DFT results

r2SCAN on HSE06 geometries gives N on O's site in alpha-quartz GeO2 [P3121] (charge 0, spin 1/2, about C1 symmetry, nucleus: Ge with 3 O at 1.74 to 1.75 Å and 1 N at 1.82 Å, 1.82 Å from the atom with the most spin, mean of 2 alike) (remark: the isotropic part lacks core polarization) an isotropic ⁷³Ge hyperfine coupling a of 22.1 MHz and an axial ⁷³Ge hyperfine coupling b (A∥ = a + 2b) of -0.55 MHz.